## Cu3Ni3Se8 (R-3m)
r2SCAN results
magnetic moment on the nickel atom: 0.54 μB

## MoFe$_{3}$Ni$_{12}$ (P4/mmm)
r2SCAN results
magnetic moment on the molybdenum atom: 0.32 μB

## inverse Heusler Mn$_{2}$CoSi (F$\bar{4}$3m)
r2SCAN results
magnetic moment on the cobalt atom: 1.32 μB
magnetic moment on the silicon atom: 0.04 μB

## CoNi$_{2}$Pt$_{9}$ (P4/mmm)
r2SCAN results
magnetic moment on the cobalt atom: 2.30 μB
magnetic moment on the nickel atom: 1.03 μB

## SrMgAmRuO$_{6}$ (Pc)
r2SCAN results
magnetic moment on the americium atom: 5.32 μB
magnetic moment on the ruthenium atom: -1.49 μB

## Na3MnNp2Se6 (C2/m)
r2SCAN+rVV10 results
magnetic moment on the manganese atom: 4.48 μB

## C8H6CuN8 (C2/c)
r2SCAN+rVV10 results
magnetic moment on the copper atom: 0.69 μB

## Ba$_{4}$AlSn$_{3}$ (Pmm2)
r2SCAN results
magnetic moment on the aluminum atom: 0.10 μB